DFT results

* ZnO (wurtzite), Li content 16.7% and Y content 16.7% of cation sites, fully relaxed, single Zn32Li8Y8O48 SQS, single domain: r2SCAN (remark: the same calculation in r2SCAN+rVV10 missed its lab check) piezoelectric strain constant d33 20.7 pm/V, piezoelectric strain constant d31 -9.1 pm/V, piezoelectric strain constant d15 -10.4 pm/V, clamped-film piezoelectric coefficient d33,f along c 10.56 pm/V
* vacancy-compensated Sr-doped Pca2₁ ZrO2, Sr on 3.12% of cation sites and vacancies on 1.56% of O sites, 0 GPa, Zr31SrO63 quasirandom supercell, single configuration, single domain, 1-axis on the long axis, 3-axis on the polarization vector as defined from cubic fluorite: PBEsol (remark: not checked against measurements) piezoelectric strain constant d33 -2.5 pm/V, piezoelectric strain constant d31 -1.7 pm/V, piezoelectric strain constant d32 -3.8 pm/V, piezoelectric strain constant d15 -3.2 pm/V, piezoelectric strain constant d24 8.9 pm/V, clamped-film piezoelectric coefficient d33,f along c -4.27 pm/V
* polar orthorhombic (Pca21) Hf0.5Zr0.5O2 with Ti on 3.12% of the cation sites, stress-free, one quasi-random Zr16Hf15TiO64 cell, single domain, axis 1 the long one and 3 along the polarization as counted from fluorite: r2SCAN+rVV10 (remark: not checked against measurements) piezoelectric strain constant d33 -2.5 pm/V, piezoelectric strain constant d31 -3.7 pm/V, piezoelectric strain constant d32 -2.6 pm/V, piezoelectric strain constant d15 -3.8 pm/V, piezoelectric strain constant d24 7.5 pm/V, clamped-film piezoelectric coefficient d33,f along c -4.32 pm/V
* AlN (wurtzite), Be content 12.5% and Hf content 12.5% of cation sites, fully relaxed, single Al36Be6Hf6N48 SQS, single domain: r2SCAN+rVV10 (remark: this method missed its lab check) piezoelectric strain constant d33 12.4 pm/V, piezoelectric strain constant d31 -4.8 pm/V, piezoelectric strain constant d15 -1.8 pm/V, clamped-film piezoelectric coefficient d33,f along c 8.13 pm/V
* wurtzite AlN with Zn on 6.25% of the cation sites and Mo on 2.08% of the cation sites, stress-free, one quasi-random Al44Zn3MoN48 cell, single domain: r2SCAN+rVV10 (remark: this method missed its lab check) piezoelectric strain constant d33 5.8 pm/V, piezoelectric strain constant d31 -2.3 pm/V, piezoelectric strain constant d15 -2.6 pm/V, clamped-film piezoelectric coefficient d33,f along c 4.41 pm/V
* wurtzite Al0.67Sc0.33N alloyed with Lu at 2.08% of the cation sites, fully relaxed, single Al31Sc16LuN48 SQS, single domain: PBEsol (remark: the same calculation in r2SCAN+rVV10 missed its lab check) piezoelectric strain constant d33 32.4 pm/V, piezoelectric strain constant d31 -11.6 pm/V, piezoelectric strain constant d15 -2.5 pm/V, clamped-film piezoelectric coefficient d33,f along c 15.25 pm/V
* ZrO2:Ge (Pca2₁, Ge on 6.25% of cation sites), 0 GPa, Zr30Ge2O64 quasirandom supercell, single configuration, single domain, 1-axis on the long axis, 3-axis on the polarization vector as defined from cubic fluorite: PBEsol (remark: not checked against measurements) piezoelectric strain constant d33 -2.3 pm/V, piezoelectric strain constant d31 -5.2 pm/V, piezoelectric strain constant d32 -3.1 pm/V, piezoelectric strain constant d15 -6.1 pm/V, piezoelectric strain constant d24 13.9 pm/V, clamped-film piezoelectric coefficient d33,f along c -4.78 pm/V
* wurtzite AlN with B on 16.7% of the cation sites and Y on 16.7% of the cation sites, stress-free, one quasi-random Al32B8Y8N48 cell, single domain: r2SCAN (remark: the same calculation in r2SCAN+rVV10 missed its lab check) piezoelectric strain constant d33 9.4 pm/V, piezoelectric strain constant d31 -4.2 pm/V, piezoelectric strain constant d15 -3.7 pm/V, clamped-film piezoelectric coefficient d33,f along c 6.20 pm/V